DFT results

Task: estimate the HSE06 result for an O vacancy holding one H in amorphous In-Ti oxide (In:Ti = 5:1) (remark: a learned potential made the glass; not checked against measurements; the RPA puts such levels lower in energy; single trapped electrons weren't searched, and may be lower in hybrids; some of its traps are shallow in r2SCAN, and may ionise in a larger cell; leaves out sites that trap nothing; at some sites another trap is over 1 eV lower).
Answer: standard deviation of the ε(+1/-1) transition level across defect sites 0.26 eV and SD of the (+1/-1) CTL over sites, with any downhill hop taken in both charge states 0.27 eV

Task: estimate the DD-PBE0 result for interstitial H in amorphous In-Ga-Mg oxide (In:Ga:Mg = 1:1:1) (remark: a learned potential made the glass; not checked against measurements).
Answer: standard deviation over sites of the (+1/-1) transition level (only hydride configurations counted for charge -1) 0.17 eV

Task: estimate the DD-PBE0 result for interstitial H in amorphous In-Mg-O with an In/Mg atomic ratio of 5/1 (remark: a learned potential made the glass; not checked against measurements; some of its traps are shallow in r2SCAN, and may ionise in a larger cell).
Answer: standard deviation of the ε(+1/-1) transition level across defect sites 0.21 eV and SD of the (+1/-1) CTL over sites, with any downhill hop taken in both charge states 0.22 eV

Task: estimate the DD-PBE0 result for V_OH defect (one H inside an O vacancy) in a-Al-Sn-Zn-O with Al:Sn:Zn = 1:2:4 (remark: a learned potential made the glass; not checked against measurements; some of its traps are shallow in r2SCAN, and may ionise in a larger cell; at some sites another trap is over 1 eV lower).
Answer: standard deviation of the ε(+1/-1) transition level across defect sites 0.34 eV and SD of the (+1/-1) CTL over sites, with any downhill hop taken in both charge states 0.32 eV